{"formula": "amorphous Ga-Zn oxide (Ga:Zn = 1:5)", "case": "Zn atom (bonded to 3 O; 3.50 Å from the defect) at an O vacancy holding two H (charge +2; as one H on metal and a hydroxyl; the missing O was bonded to 1 Ga and 3 Zn; nearest metals Ga at 1.8 Å, Zn at 1.9 Å, Zn at 2.5 Å, Ga at 3.2 Å and Zn at 3.2 Å)", "xc": "HSE06 on r2SCAN geometries", "remark": "such values missed their lab check; a learned potential made the glass", "C_Q(⁶⁷Zn) [MHz]": 58.3}
{"formula": "amorphous gallium-zinc oxide (1:2 Ga:Zn)", "case": "Zn atom (bonded to 3 O at 1.83 to 1.94 Å), pristine structure from quench run 4", "xc": "HSE06 on r2SCAN geometries", "remark": "such values missed their lab check; a learned potential made the glass", "C_Q(⁶⁷Zn) [MHz]": 54.1}
{"formula": "amorphous In-Ga-Zn oxide (In:Ga:Zn = 2:1:3)", "case": "Zn atom (bonded to 5 O at 1.92 to 2.50 Å), defect-free, quenched sample 5", "xc": "r2SCAN", "remark": "such values missed their lab check; a learned potential made the glass", "C_Q(⁶⁷Zn) [MHz]": 12.0, "EFG asymmetry parameter η": 0.62}
{"formula": "amorphous In-Ga-Zn oxide (In:Ga:Zn = 1:1:4)", "case": "Zn atom (neighbours O at 1.89, 1.90 and 1.91 Å; nearest metal Ga at 3.16 Å; 2.19 Å from the defect) at an O vacancy (charge +2; the missing O was bonded to 2 In and 2 Zn; nearest metals Zn at 2.2 Å, Zn at 2.2 Å, Ga at 2.7 Å, In at 2.8 Å and In at 2.9 Å)", "xc": "LAK on r2SCAN geometries", "remark": "such values missed their lab check; a learned potential made the glass", "C_Q(⁶⁷Zn) [MHz]": 52.6, "EFG asymmetry parameter η": 0.25}
{"formula": "amorphous indium-zinc oxide (1:2 In:Zn)", "case": "Zn atom (bonded to 3 O; to 4 O without the defect; 2.46 Å from the defect) at an O vacancy (charge 0; the missing O was bonded to 5 Zn; nearest metals Zn at 1.7 Å, Zn at 1.8 Å, Zn at 2.0 Å, Zn at 2.1 Å and Zn at 2.5 Å)", "xc": "HSE06 on r2SCAN geometries", "remark": "such values missed their lab check; a learned potential made the glass; it may ionize in a larger cell", "C_Q(⁶⁷Zn) [MHz]": 53.9}
{"formula": "amorphous indium-zinc oxide (2:1 In:Zn)", "case": "Zn atom (bonded to 4 O; 3.67 Å from the defect) at an O vacancy holding one H (charge -1; as H on metal; the missing O was bonded to 2 In and 2 Zn; nearest metals Zn at 1.8 Å, In at 1.8 Å, Zn at 2.3 Å, In at 2.3 Å and Zn at 3.3 Å)", "xc": "LAK on r2SCAN geometries", "remark": "such values missed their lab check; a learned potential made the glass; the structure isn't a minimum in HSE06; it may ionize in a larger cell; metals trap two of the electrons, and in HSE06 such forms are almost never as stable as charge +1", "C_Q(⁶⁷Zn) [MHz]": -20.7}
{"formula": "amorphous In-Zn oxide (In:Zn = 1:3)", "case": "Zn atom (bonded to 4 O; 3.66 Å from the defect) (the lower in coupling of 2 such) at interstitial H (charge +1; as a hydroxyl; nearest metals Zn at 2.3 Å, Zn at 2.4 Å, Zn at 2.5 Å, Zn at 2.8 Å and In at 3.3 Å)", "xc": "HSE06 on r2SCAN geometries", "remark": "such values missed their lab check; a learned potential made the glass; includes a lasting rearrangement of the glass", "C_Q(⁶⁷Zn) [MHz]": -28.2}
{"formula": "amorphous In-Ga-Zn-O (In:Ga:Zn = 1:1:2)", "case": "Zn atom (bonded to 4 O; 2.72 Å from the defect) at interstitial H (charge +1; as a hydroxyl; nearest metals Ga at 2.5 Å, In at 2.7 Å, Zn at 2.7 Å, Zn at 2.7 Å and Zn at 2.9 Å)", "xc": "r2SCAN", "remark": "such values missed their lab check; a learned potential made the glass", "C_Q(⁶⁷Zn) [MHz]": 10.3, "EFG asymmetry parameter η": 0.56}
{"formula": "amorphous In-Ga-Zn-O (In:Ga:Zn = 1:2:1)", "case": "Zn atom (bonded to 4 O; 3.86 Å from the defect) at interstitial H (charge -1; as a hydroxyl; nearest metals Ga at 2.4 Å, Ga at 2.4 Å, In at 2.8 Å, Ga at 2.9 Å and Ga at 3.0 Å)", "xc": "HSE06 on r2SCAN geometries", "remark": "such values missed their lab check; a learned potential made the glass; it may ionize in a larger cell; metals trap two of the electrons, and in HSE06 such forms are almost never as stable as charge +1; includes a lasting rearrangement of the glass", "C_Q(⁶⁷Zn) [MHz]": -20.0}
{"formula": "amorphous indium-zinc oxide (1:1 In:Zn)", "case": "Zn atom (bonded to 5 O at 1.94 to 2.22 Å), pristine structure from quench run 7", "xc": "HSE06 on r2SCAN geometries", "remark": "such values missed their lab check; a learned potential made the glass; the sign means little, as η is near 1", "C_Q(⁶⁷Zn) [MHz]": -31.4}
{"formula": "amorphous In-Ga-Zn-O (In:Ga:Zn = 2:3:1)", "case": "Zn atom (bonded to 3 O and 1 H; to 4 O without the defect; 1.68 Å from the defect) at an O vacancy holding one H (charge +1; as H on metal; the missing O was bonded to 1 In, 1 Ga and 2 Zn; nearest metals Zn at 1.9 Å, Zn at 2.0 Å, Ga at 2.1 Å, In at 2.4 Å and In at 3.3 Å)", "xc": "r2SCAN", "remark": "such values missed their lab check; a learned potential made the glass", "C_Q(⁶⁷Zn) [MHz]": 16.3, "EFG asymmetry parameter η": 0.53}
{"formula": "amorphous In-Ga-Zn-O (In:Ga:Zn = 10:1:1)", "case": "Zn atom (bonded to 4 O at 1.86 to 2.18 Å), pristine structure from quench run 7", "xc": "HSE06 on r2SCAN geometries", "remark": "such values missed their lab check; a learned potential made the glass", "C_Q(⁶⁷Zn) [MHz]": 49.8}